Calculated properties

According to r2SCAN, an interstitial O2 molecule in amorphous In-Ga oxide (In:Ga = 3:1) (Fermi level at the conduction band minimum, against O2 gas) (remark: a learned potential made the glass; not checked against measurements, and a related check on crystals missed; without dispersion) has a standard deviation of the energy of formation at charge 0 across sites neighbouring voids of 0.22 eV, a standard deviation of the energy of formation at charge -1 across sites neighbouring voids of 0.25 eV and a standard deviation of the energy of formation at charge -2 across sites neighbouring voids of 0.19 eV.

At the HISS level, an O2_i molecule in a-In-Ga-Zn-O at an In:Ga:Zn atomic ratio of 2:1:2 (E_F = E_CBM, with respect to O2(g)) (remark: a learned potential made the glass; not checked against measurements, and a related check on crystals missed; without dispersion) shows a standard deviation of the energy of formation at charge -2 across sites neighbouring voids of 0.42 eV.

According to r2SCAN, an interstitial H2O (molecular or as 2 OH) in low-density amorphous InGaZnO4 (ρ = 5.53 g/cm³) (E_F = E_CBM, with H2O(g) as reference) (remark: a learned potential made the glass; not checked against measurements, and a related check on crystals missed; without dispersion) has a σ(E_f) over sites next to voids, two-hydroxyl form, q = 0 of 0.31 eV.

At the HSE06 (relaxed in HSE06) level, interstitial N2 in amorphous Ga-Zn-O (Ga:Zn = 1:2) (E_F = E_CBM, with respect to N2(g)) (remark: a learned potential made the glass; not checked against measurements; without dispersion) shows a standard deviation of the energy of formation at charge 0 across sites neighbouring voids of 0.28 eV.